Calculated properties

Crystal & Symmetry & System & Functional & Remark & Result \\
\hline
4H-SiC & P6$_{3}$mc & As$_{Si}$ center (site 2 of 2), 1 in 16 & MACE-MPA-0 (machine-learned potential) & - & substitution energy E$_{sub}$ 2.79 eV \\
NiYAs & Cmcm & - & DFT-PBEsol & - & enthalpy of formation -1.11 eV per atom \\
FeLiSi$_{2}$O$_{6}$ & C2/c & - & DFT-PBEsol & not the ground state; doubtful: two programs disagree under PBEsol & computed energy band gap 0.87 eV \\
Hg$_{2}$Cd$_{2}$SeTe$_{3}$ & Pm & Mn$_{Cd}$ center (next to 1 Se and 3 Te), 1 in 8 & DFT-r2SCAN & - & substitution energy E$_{sub}$ -0.13 eV \\
ZnWO4 & P2/c & H substituting for O (3-fold site), 1 in 16 & DFT-PBEsol & doubtful: the moment doesn't fit the electron count, so bands are partly filled on this k-mesh & net magnetic moment of the simulation cell (spin only) 0.895 μ_B; maximum local spin moment 0.234 μ_B \\
Ca2Pd7GaP3 & I-4m2 & neutral Pd-on-P antisite (4-fold site), 26-atom cell, from the pure elements & DFT-PBEsol & - & energy of formation 2.95 eV \\
D019 Co$_{3}$Mo & - & - & r2SCAN+rVV10 & - & net magnetic moment of the simulation cell (spin only) 11.56 μ_B; maximum local spin moment 0.819 μ_B \\
ScKO$_{2}$ & P6$_{3}$/mmc & (11$\bar{2}$0) slab, 4.8 Å film & DFT (LDA) & doubtful: it includes the strain energy of another functional's geometry & surface energy 1.37 J m-2 \\
A15 SnNb$_{3}$ & Pm$\bar{3}$n & Co$_{Nb}$ center, 1 in 24 & DFT-PBEsol & - & density of states N(E) averaged over approximately E$_{F}$ ± 0.4 eV 1.025 states/eV per atom \\
ordered NiGa$_{0.8}$Al$_{0.2}$ & P4/mmm & (110) slab, 8.2 Å film & DFT (LDA) & doubtful & density of states N(E) averaged over approximately E$_{F}$ ± 0.2 eV 0.575 states/eV per atom \\
IrS$_{2}$O$_{8}$ & C2/m & N$_{O}$ center (site 1 of 3), 1 in 24 & rVV10 & - & computed maximum gap around the Fermi energy 1.548 eV; computed E$_{LUMO}$ − E$_{HOMO}$ 0.000 eV \\
Cr$_{23}$C$_{6}$ & Fm$\bar{3}$m & Ge$_{Cr}$ center (12-fold site), 1 in 23 & DFT-r2SCAN & - & a-axis lattice constant 10.51 Å; mean dopant–neighbour distance over the 12 closest atoms 2.543 Å; change in cell volume per atom 0.676 % \\
double perovskite ZrLa$_{2}$MgO$_{6}$ & - & (010) slab, 11.5 Å film & MACE-MPA-0 (machine-learned potential) & - & surface energy 1.02 J m-2 \\
Al & I4/mmm & In$_{Al}$ center, 1 in 36 & DFT (LDA) & - & density of states N(E) averaged over approximately E$_{F}$ ± 0.4 eV 0.385 states/eV per atom \\
TiMo5PtAl & Pmm2 & neutral Pt-on-Ti antisite, 32-atom cell, from the pure elements & DFT-r2SCAN & - & energy of formation 0.28 eV \\
SnZn$_{2}$SiP$_{4}$ & I$\bar{4}$ & Pb$_{Si}$ center, 1 in 5 & optB86b-vdW & doubtful: it includes the strain energy of another functional's geometry & substitution energy E$_{sub}$ 1.56 eV \\
InLuBa$_{2}$O$_{5}$ & Cm & - & SevenNet-l3i5+D3(BJ) (machine-learned potential) & - & enthalpy of formation -2.66 eV per atom \\
AuPdPtMg & Pmmm & Vac$_{Au}$ (q = 0) center, 32-atom cell, from the pure elements & MACE-MPA-0 (machine-learned potential) & - & energy of formation 1.68 eV \\
Ni$_{5}$ZrSc$_{4}$ & P4/mmm & (110) slab, 4.4 Å film & DFT-PBEsol & - & electron work function 3.33 eV \\
W$_{2}$Ca$_{3}$N$_{6}$ & - & (101) surface slab, about 8 Å thick (on the ordered crystal's own axes) & HISS & doubtful: this k-mesh is coarse for a metal & VBM depth below vacuum 5.09 eV \\
Ti$_{2}$MgC & R3m & (11$\bar{2}$0) slab, 7.7 Å film & DFT-PBEsol & - & surface energy 2.22 J m-2 \\
Cu$_{2}$Rh & P$\bar{3}$m1 & - & DFT-r2SCAN & - & volume per atom 12.4 Å³/atom \\
PbSe2 & I4/mcm & Sb substituting for Se, 1 in 16 & OFR2 & - & computed E$_{LUMO}$ − E$_{HOMO}$ 0.000 eV \\
LaKS$_{2}$ & R$\bar{3}$m & (11$\bar{2}$0) slab, 4.2 Å film & DFT-PBEsol & - & electron affinity (EA) 1.79 eV \\